DFT results

Compound & Symmetry & Case & Method & Remark & Result \\
\hline
NiRh$_5$Ir$_4$ & P4/mmm & -1.5% [001] uniaxial strain & LDA & - & density of electronic states g(E) within roughly 0.2 eV on either side of the Fermi level 1.261 states/eV per atom \\
CVMo & P3m1 & - & SCAN & - & density of electronic states g(E) within roughly 0.2 eV on either side of the Fermi level 0.524 states/eV per atom \\
1T-NbS2 & P-3m1 & -1% uniaxial strain along [11-20] & vdW-DF & - & density of electronic states g(E) within roughly 0.2 eV on either side of the Fermi level 0.616 states/eV per atom; Fermi-surface average of v$_F$ 4.338 10⁵ m/s \\
PdPt$_3$Fe$_4$ & Pmmm & - & LDA & - & density of electronic states g(E) within roughly 0.2 eV on either side of the Fermi level 0.738 states/eV per atom; spin polarization near the Fermi level -38.40 %; largest local spin magnetic moment μ$_{spin}$ 2.885 μ_B \\
AlCuOSe & P4/nmm & at 0.5 gigapascals & HSE06 & - & density of electronic states g(E) within roughly 0.2 eV on either side of the Fermi level 0.107 states/eV per atom \\
FePtNi4 & Cmmm & +3% biaxial strain in the (100) plane & r2SCAN & - & density of electronic states g(E) within roughly 0.2 eV on either side of the Fermi level 0.768 states/eV per atom; spin polarization near the Fermi level -60.11 %; largest local spin magnetic moment μ$_{spin}$ 3.268 μ_B; E$_{strained}$ − E$_{unstrained}$ 14.61 meV per atom; average in-plane normal stress (+ tensile, − compressive) 6.353 GPa \\
MoNiSb$_2$ & P6$_3$/mmc & - & r2SCAN & - & density of electronic states g(E) within roughly 0.2 eV on either side of the Fermi level 0.422 states/eV per atom; Voigt–Reuss–Hill shear modulus 68.36 GPa; Young's modulus (Voigt–Reuss–Hill average) 175.5 GPa; elastic constant C$_{11}$ 188.8 GPa; elastic constant C$_{12}$ 91.50 GPa; elastic constant C$_{13}$ 110.5 GPa \\
NbGeO4 & Cmmm & -2% biaxial strain in the (001) plane & SCAN & - & density of electronic states g(E) within roughly 0.2 eV on either side of the Fermi level 0.222 states/eV per atom \\
Fr2AgCl6 & Fm-3m & at 1.5 GPa & r2SCAN & - & density of electronic states g(E) within roughly 0.2 eV on either side of the Fermi level 0.474 states/eV per atom \\
AuCd-type PtNb & - & - & HSEsol & - & density of electronic states g(E) within roughly 0.2 eV on either side of the Fermi level 0.537 states/eV per atom; Fermi-surface average of v$_F$ 7.151 10⁵ m/s \\
ordered Hf$_{0.8}$Zr$_{0.2}$Ag & P4/mmm & - & r2SCAN & doubtful & density of electronic states g(E) within roughly 0.2 eV on either side of the Fermi level 0.963 states/eV per atom \\
Pb$_2$InPd$_2$RuMg$_3$ & Amm2 & using the Mg$_3$RuPd$_2$InGe$_2$ cell parameters & HSE06 & doubtful & density of electronic states g(E) within roughly 0.2 eV on either side of the Fermi level 0.327 states/eV per atom \\